Computed values

Compound; Symmetry; System; Method; Density of states within about 0.4 eV of the Fermi level [states/eV per atom]
Zr3SnSTe7; P3m1; under biaxial strain of -2.4% in the (0001) plane; optB88-vdW; 0.370